Calculated properties

r²SCAN predicts that interstitial C at the Al<sub>3</sub>Sc(111)/Ti-terminated TiN(111) coincidence interface (most stable site, solute coverage 1 atom per 0.87 nm², 1:4 coincidence cell, 0° rotation, TiN strained -3.4% and -3.4%) (remark: an idealized interface, with no sites tried inside the TiN) has a distance between the carbon solute and its closest aluminum neighbor of 1.99 Å, a distance between the carbon solute and its closest titanium neighbor of 2.10 Å, a distance between the carbon solute and its closest scandium neighbor of 2.13 Å, a distance between the carbon solute and its closest nitrogen neighbor of 2.62 Å and a V<sub>Vor</sub>(C solute) of 8.9 Å^3.